Simulation summary

Compound & Space group & Case & Method & Calculated E_g [eV] \\
\hline
h-TiAl2 & - & (010) surface, 18.2-Å-thick slab & LDA (VWN) & 0.00 \\
LaYAl2O6 (lanthanum yttrium aluminum oxide) & P4/mmm & - & PBEsol & 3.03 \\
LiVO3 (lithium vanadium oxide) & C2/c & - & HSE06 & 3.95 \\
CsRbO2 & Imm2 & (100) surface, 6.3 Å film & HSE06@PBE & 2.11 \\